Computed values

formula  system  functional  remark  transition level above valence band (-1/-2) [eV]  transition level below conduction band (-1/-2) [eV]
tetragonal rutile tin dioxide  Sn vacancy (V_Sn), μ_tot(q = -1) = 1 μB, μ_tot(q = -2) = 2 μB, q = -1 in a metastable atomic configuration  DFT-r2SCAN  may be a broken-symmetry spin state; one charge is never the lowest (negative U); this method missed its lab check  0.86  0.91